[transition-state theory on rev-vdW-DF2//r2SCAN+rVV10] bare (110) face of tungsten, reaction Hf(OiPr)4 → Hf(OiPr)3* + OiPr* (Hf(OiPr)4 = tetraisopropoxohafnium) at a full inhibitor layer of acetic acid (bound by AcOH → C2H3O2* + ½ H2; 7.4 per nm²), less one molecule per cell,, 1.48 nm² supercell, gas pressure 10 Pa (remark: not checked against measurements; a higher saddle may lie on the way; the inhibitors move aside, over an unknown barrier; with estimated vibrations): log10 k_fwd (k_fwd in s⁻¹, adsorbed reactant) at 250 °C = -26.9